{"formula": "alpha-Al2O3", "case": "complex of a Mg-for-Al substitution and a F-for-O substitution, charge -1, spin 1/2, about C1 symmetry, nucleus: Al with 5 O at 1.83 to 2.04 Å, with the most spin", "xc": "DFT-HSE06", "remark": "this charge is never the stable one; the isotropic part lacks core polarization", "²⁷Al Fermi contact coupling A_iso [MHz]": 807, "²⁷Al anisotropic hyperfine constant b (A∥ = a + 2b) [MHz]": 28.0}
{"formula": "fluorinated monoclinic HfO2(-111) surface at a F coverage of 18.3 nm⁻²", "case": "reaction Hf(CO)* + 4 F* → Hf vacancy + HfF4(CO)(g) at a top Hf atom (originally bonded to 6 F; already out on the surface, 6.3 Å from its lattice site), in a rebuilt form of the surface, 1.31 nm² cell", "xc": "rev-vdW-DF2//r2SCAN+rVV10", "remark": "not checked against measurements; a state may be metastable; the surface has many rebuilt forms, and lower ones may exist; the surface is metastable, as it has a lower form", "energy change on desorption of the etch product [eV]": 2.16}
{"formula": "N substituting for O near the SiO2/GaN interfaces on both polar faces", "case": "6.0 Å into the amorphous SiO2 from interface 2, the N face, (000-1), of GaN against SiO2, at a site bonded to 2 Si, Fermi level at the VBM of GaN, against N2 molecules and O2 molecules", "xc": "DFT-r2SCAN", "remark": "one site in one model; includes a wider rearrangement of the stack; not converged with the cell's size; not checked against measurements", "formation energy of the defect with charge q = +2 [eV]": 3.94}
{"formula": "clean Mo(110) surface after addition of 14.3 H/nm²", "case": "recoil ejection of H from the surface, kick along the outward normal to the H atom, which has 3 H-Mo bonds to the surface and is outermost, 0.84 nm² cell at 0 K, one trajectory after a recoil of 3.303 eV", "xc": "r2SCAN molecular dynamics", "restoring force F acting on the recoiling H atom at 2.2 fs [eV/Å]": 1.78, "restoring force F acting on the recoiling H atom at 4.77 fs [eV/Å]": 2.07, "restoring force F acting on the recoiling H atom at 8.28 fs [eV/Å]": 1.68, "restoring force F acting on the recoiling H atom at 12.55 fs [eV/Å]": 0.57, "restoring force F acting on the recoiling H atom at 21.03 fs [eV/Å]": 0.19}
{"formula": "amorphous oxide with a metal composition of In:Ga:Zn = 10:1:1", "case": "O atom (bonded to 4 In; 3.83 Å from the defect) at an O vacancy holding one H (charge -1; as H on metal; the missing O was bonded to 4 In; nearest metals In at 1.7 Å, In at 1.9 Å, In at 2.6 Å, In at 2.6 Å and In at 4.0 Å)", "xc": "DFT-r2SCAN", "remark": "such values missed their lab check; a learned potential made the glass; it may ionize in a larger cell; metals trap two of the electrons, and in HSE06 such forms are almost never as stable as charge +1", "¹⁷O QCC (C_Q) [MHz]": -3.26, "electric field gradient asymmetry parameter": 0.82}
{"formula": "CH3NC(CH3)NCH2 adsorbed on the Al/Cu-terminated (001) surface of η2-CuAl, indexed with b < c < a", "xc": "RPBE//rev-vdW-DF2", "remark": "the same calculation in rev-vdW-DF2 missed its lab check on binding energies", "adsorption Gibbs free energy ΔG_ads(T, p) at T = 200 °C and p = 10 Pa, harmonic approximation [eV]": -0.89, "adsorption Gibbs free energy ΔG_ads(T, p) at T = 300 °C and p = 10 Pa, harmonic approximation [eV]": -0.58, "adsorption Gibbs free energy ΔG_ads(T, p) at T = 400 °C and p = 10 Pa, harmonic approximation [eV]": -0.27}
{"formula": "Ni", "sg": "Fm-3m", "case": "surface step with line direction [011] on the (100) plane, unreconstructed, one layer high, from the vicinal (7 -1 1) surface with terraces 8.6 Å wide", "xc": "DFT-PBEsol", "remark": "the same calculation in r2SCAN+rVV10 missed its lab check", "energy to form one repeat length of step edge [meV]": 208, "step energy per unit length [meV/Å]": 84.8}
{"formula": "diffusion of the pair of substitutional Cl and a vacancy on Ni sites along the coincidence interface of NiAl(110) with O-terminated α-quartz SiO2(0001)", "case": "matched at 15:8 surface cells, rotated by 30°, SiO2 strained by 2.9% and 0.8%", "xc": "DFT-r2SCAN", "remark": "this method missed its lab check; an idealized interface", "E_segr vs the same defect in bulk NiAl (<0 = bound) [eV]": -5.92}
{"formula": "wurtzite AlN", "case": "Cr-for-Al substitution, charge +2, spin 1/2, about Cs symmetry, nucleus: Al with 4 N at 1.86 to 1.99 Å, 3.11 Å from the atom with the most spin, mean of 4 alike", "xc": "DD-PBE0 on HSE06 geometries", "²⁷Al quadrupolar coupling constant [MHz]": 9.67, "site spin magnetisation (Voronoi-cell integration) [electrons]": 0.005}
{"formula": "wurtzite GaN", "case": "complex of a Fe-for-Ga substitution and a Ca-for-Ga substitution, charge +1, spin 5/2, about Cs symmetry, nucleus: N with 3 Ga at 1.97 Å and 1 Ca at 2.31 Å, 5.3 Å from the atom with the most spin", "xc": "DFT-HSE06", "remark": "the ground state is unsure", "a_iso(¹⁴N) [MHz]": 5.31, "¹⁴N dipolar HFCC A_dip (A∥ = A_iso + 2A_dip) [MHz]": 7.06, "¹⁴N nuclear quadrupole coupling constant [MHz]": 3.97, "asymmetry parameter η": 0.02, "site spin magnetisation (Voronoi-cell integration) [electrons]": 0.746, "atomic s spin population ρs (PAW sphere) [electrons]": 0.019}
{"formula": "the gas-phase protolysis Co(EtCp)2 + HCl → Co(EtCp)Cl + EtCpH", "case": "EtCpH: 1-ethylcyclopentadiene", "xc": "ωB97M-V//ωB97X-D3(BJ)", "remark": "this method missed its lab check on transition metals' reaction enthalpies", "ΔHr(T = 298 K) [kJ/mol]": -0.5, "Gibbs free energy of reaction at 100 °C and 1 bar [kJ/mol]": -31.2, "Gibbs free energy of reaction at 200 °C and 1 bar [kJ/mol]": -38.4, "Gibbs free energy of reaction at 300 °C and 1 bar [kJ/mol]": -45.2, "Gibbs free energy of reaction at 400 °C and 1 bar [kJ/mol]": -51.8}
{"formula": "gaseous WHCl4", "case": "name: tetrachlorohydridotungsten", "xc": "binary-encounter-Bethe (BEB) theory on G0W0 levels//ωB97X-D3(BJ)", "remark": "not checked against measurements", "70 eV total electron ionisation (EI) cross-section [Å²]": 19.1, "100 eV total electron ionisation (EI) cross-section [Å²]": 18.2, "200 eV total electron ionisation (EI) cross-section [Å²]": 14.1, "500 eV total electron ionisation (EI) cross-section [Å²]": 8.08, "1000 eV total electron ionisation (EI) cross-section [Å²]": 4.85}